Calculated properties

tetragonal Mg5CdY8Ag2 (space group I4/mmm); r2SCAN; E_f -0.22 eV atom⁻¹
orthorhombic HfMoGe (space group Pnma); LDA (remark: doubtful: it includes the strain energy of another functional's geometry); E_f -0.59 eV atom⁻¹